{"formula": "Sc4SnTe7", "sg": "P-3m1", "xc": "rVV10", "stiffness matrix element C33 [GPa]": 48.46, "stiffness matrix element C44 [GPa]": 13.52, "Poisson's ratio (Voigt–Reuss–Hill average)": 0.267}